Computed values

orthorhombic Cd2GeAs4 (001) covered by fcc Cu (110); r2SCAN+rVV10; minimum interfacial distance 2.38 Å; dipole potential step across the interface 0.0504 eV
Pnma Ni2Si(100) on Fm-3m Li3Sb(100); r2SCAN+rVV10; minimum interfacial distance 2.34 Å; dipole potential step across the interface 1.99 eV
tetragonal TlAlF4 (001) covered by orthorhombic SrCaSi (001); r2SCAN+rVV10; work of separation per unit area 0.627 J m⁻²; minimum interfacial distance 2.44 Å; dipole potential step across the interface 0.0946 eV
orthorhombic AlInN2 (100) [wurtzite (11-20)] covered by fcc Rh (110); r2SCAN+rVV10 (remark: this method failed a lab check: work of separation); work of separation per unit area 2.64 J m⁻²
P4/nmm BiOF(001) on P21/c TaON(100); r2SCAN+rVV10 with HSE06 band edges; valence band offset of BiOF with respect to TaON -1.17 eV; conduction band offset of BiOF with respect to TaON -0.0437 eV
cubic C4Ta3V (Pm-3m, cubic); DFT (r2SCAN); density 12.38 g/cm^3; E_compound − E_competing phases 18 meV/atom; crystal binding energy relative to isolated atoms 8.02 eV/atom; total density of states (TDOS) at EF 0.32 per eV per atom
tetragonal RbAlF4 (001) covered by 4H SiC (11-20); r2SCAN+rVV10; work of separation per unit area 0.196 J m⁻²; minimum interfacial distance 3.21 Å; dipole potential step across the interface 0.568 eV
tetragonal Pd2Si2Sr (103) (I4/mmm, tetragonal); DFT (r2SCAN); work function 3.5 eV